Simulation summary

Q: What does HSE06 hybrid DFT give for the Ge interstitial (Ge$_{i}$) in diamond cubic elemental silicon (charge +1, spin 1/2, about C3v symmetry, nucleus: Ge with 7 Si at 2.46 to 2.71 Å, part of the defect and with the most spin) (remark: this charge is never the stable one; probably depends on the cell's size)?
A: The net spin on the atom (in its Voronoi cell) is 0.186 electrons, the net s spin on the atom (in its PAW sphere) is 0.004 electrons, the net p spin on the atom (in its PAW sphere) is 0.097 electrons and the net d spin on the atom (in its PAW sphere) is 0.005 electrons.

Q: What does HSE06 hybrid DFT give for a vacancy of C next to interstitial H in 4H-SiC [P63mc] (4H polytype, charge 0, spin 1/2, on the quasi-cubic site of C, about Cs symmetry, nucleus: Si with 4 C at 1.88 to 1.90 Å, 3.14 Å from the atom with the most spin)?
A: The net spin on the atom (in its Voronoi cell) is 0.006 electrons, the net s spin on the atom (in its PAW sphere) is 0.002 electrons and the net p spin on the atom (in its PAW sphere) is 0.003 electrons.

Task: estimate the PBEsol on HSE06 geometries result for interstitial H next to interstitial H in monoclinic HfO2 [P21/c] (charge +1, spin 1/2, about C1 symmetry, nucleus: Hf with 7 O at 2.05 to 2.24 Å, 3.33 Å from the atom with the most spin) (remark: this charge is never the stable one).
Answer: net spin on the atom (in its Voronoi cell) 0.039 electrons